## LiSb3O4I2 (Amm2)
PBEsol results
E_f: -1.3 eV per atom

## Hg3ZnSe2Te2 (Pmm2)
LDA results
remark: doubtful: it includes the strain energy of another functional's geometry
E_f: -0.2 eV per atom

## Zr2Co2Cu (#71)
AM05 results
remark: doubtful: it includes the strain energy of another functional's geometry
E_f: -0.3 eV per atom

## Fe8Al (I4/mmm)
PBEsol results
E_f: -0.1 eV per atom